Calculations on a Si dangling bond (backed by three Si, a centre of the Pb family) with added H near the interface of SiO2/Si(001) (model 3) (at a depth of 0.9 Å in the Si from interface 1) with HSE06 (remark: one site in one model; a lower structure may be missing; this method missed its lab check) yield a binding energy (positive if bound) relative to interstitial H 8.3 Å into the Si (Fermi level at the VBM of Si) of 2.06 eV, a binding energy (positive if bound) relative to interstitial H 8.3 Å into the Si (Fermi level at mid-gap of Si) of 2.62 eV and a binding energy (positive if bound) relative to interstitial H 8.3 Å into the Si (Fermi level at the CBM of Si) of 2.17 eV.